First-principles data

According to DFT (PBE), NdPtCuGe2 (neodymium platinum copper germanide) (space group P4/nmm) has a formation energy from the elements of -0.73 eV per atom.